First-principles data

Compound	Space group	Case	Theory	Remark	Result	measured
In5Ga2N7	P21	-	r2SCAN	-	magnetic moment 0.0 μB/atom	-
NaZr3Nb6N6S6	P-31m	-	r2SCAN	-	mean surface energy of the equilibrium shape 0.59 J/m²; share of the equilibrium shape on its main form of face 61 %; flatness of the equilibrium shape 3.48; elongation of the equilibrium shape 1; formation energy of a 5 nm particle -1.414 eV per atom	-
ZrVZn4 (311)	F-43m	-	r2SCAN	-	surface energy 1.7 J/m2	-
CuInZrS3	Pnma	-	HSE06	-	computed band gap 1.1 eV	-
Y2Ta2O5N2	I4122	-	r2SCAN	-	computed band gap 3.0 eV	Y2Ta2O5N2 (Fd-3m): optical gap 2.2 eV (powder)
half-Heusler ZrRuSb	-	-	r2SCAN	-	volume 21 Å³/atom	-
YZr3N4	Pm-3m	-	LDA	-	computed band gap 0.0 eV	-
SrSn2Bi (10-11)	R-3m	-	r2SCAN	-	surface energy 0.4 J/m2	-
Mg5Pd6Si (010)	Cmmm	-	r2SCAN	on (010), S next to Mg and Pd, H to Pd	energy of H2S's fragments side by side in r2SCAN -1.42 eV	-
LiIrPd3Zn3 (110)	Cmme	-	r2SCAN	-	surface energy 1.7 J/m2	-
ScMgZrNb2Al5	R-3m	-	PBEsol	-	bulk modulus 113 GPa	-
ScGaO3	Pnma	-	HSE06 with spin-orbit coupling	-	excess of the least direct gap over the band gap by HSE06 with spin-orbit coupling 0.00 eV; narrowing of HSE06's band gap by spin-orbit coupling 0.00 eV	-
LaAg2AlTe4	I-42m	-	r2SCAN	-	volume 30 Å³/atom	-
tapiolite-(Mn) (MnTa2O6)	-	-	r²SCAN+U	-	magnetic moment 0.0 μB/atom	-
La4C9	R3c	-	r²SCAN+rVV10	-	magnetic moment 0.0 μB/atom	-
Li4ZnTeO6	C2	-	HSE06	-	computed least direct gap 5.07 eV; density 4.70 g/cm³; energy above competing phases -6 meV/atom	-
ScMoCo2SiAs	Pmn21	-	r²SCAN+rVV10	the magnetic order is undecided	largest atomic moment 0.45 μB; magnetisation 0.00 T; size of the spin polarisation at Fermi level 0.00 %; lead of parallel spins over the best other order -3 meV per magnetic atom	-
Li2MgSiTe3Se	Pc	-	r2SCAN	-	computed band gap 2.1 eV	-
LaThNiN	Cmcm	-	LDA	-	density 10.02 g/cm³; states at Fermi level 0.76 per eV per atom	-
Be12GeSi8B3C9N3	P31m	-	HSE06 with spin-orbit coupling	-	narrowing of HSE06's band gap by spin-orbit coupling 0.02 eV	-
DyPaO4	R-3m	-	r2SCAN	4f moments left out	magnetic moment 0.0 μB/atom	-
ordered ZrVGe0.75Si0.25	Pmmn	-	r2SCAN	-	formation energy -0.8 eV/atom	-
NiTi7O16	P2/c	-	r2SCAN	-	computed band gap 1.0 eV	-
PbO2	P63mc	-	r²SCAN+rVV10	-	magnetic moment 0.0 μB/atom	-
La3Sb2N (001)	Pnma	-	r²SCAN+rVV10	-	surface energy 0.9 J/m2	-
RbTaTeO6	Imma	-	r2SCAN	-	bulk modulus 129 GPa	-
Ni5Pt2Ge	Immm	-	r2SCAN	-	density 12.75 g/cm³; energy above competing phases 35 meV/atom; cohesive energy 4.95 eV/atom; states at Fermi level 0.63 per eV per atom	-
Ni4B3	Pnma	(201) surface, no spin	PBEsol	-	surface energy 2.7 J/m2	-
KBaHgS2F (001)	Pmmn	-	r²SCAN+rVV10	-	surface energy 0.2 J/m2	-
C	Fd-3m	-	HSE06	-	computed band gap 5.3 eV	band gap 5.4 eV (diamond, 0 K)
Tb2MgZrO6	P21/c	-	r²SCANh, of the electrons alone, at long wavelengths	-	refractive index 1.988; birefringence 0.058	-
ordered Mg0.8Cd0.2S	I-4	-	r²SCAN+rVV10	-	density 2.68 g/cm³; energy above competing phases 44 meV/atom; cohesive energy 3.86 eV/atom	-